First-principles data

CoRu5 (Cmmm); RPA@r²SCAN (remark: doubtful: it includes the strain energy of another functional's geometry); heat of formation 0.16 eV atom⁻¹
Ni2WTiSi2 (P2_1/m); r2SCAN; heat of formation -0.62 eV atom⁻¹
Al2CdO4 (P2_1/m); AM05 (remark: doubtful: it includes the strain energy of another functional's geometry); heat of formation -2.42 eV atom⁻¹; vs measured: Al2CdO4 (phase not stated): formation enthalpy -1919 kJ/mol (298 K)
TiN (F-43m); PBEsol; heat of formation -1.58 eV atom⁻¹; vs measured: TiN (face-centred cubic, Fm-3m): formation enthalpy -336.6 kJ/mol (298 K)
Zr8Rh (I4/mmm); r2SCAN; heat of formation -0.11 eV atom⁻¹
ordered RuSi0.5Ge0.5 (P3m1); r²SCAN+rVV10 (remark: doubtful: it includes the strain energy of another functional's geometry); heat of formation -0.42 eV atom⁻¹
AgCu7 (P-6m2); r2SCAN; heat of formation 0.29 eV atom⁻¹
Al3InP2Sb2 (Cmm2); SG4; heat of formation -0.15 eV atom⁻¹
Sn2NaYS4 (P2/m); SCAN+rVV10; heat of formation -1.24 eV atom⁻¹
GaZr6P2 (P-62m); r2SCAN; heat of formation -0.96 eV atom⁻¹
Ni3PdRh3Fe7 (P4mm); PET-OMat-S (machine-learned potential); heat of formation -0.02 eV atom⁻¹
Cs2MnF4 (Fmmm); PBEsol; heat of formation -2.55 eV atom⁻¹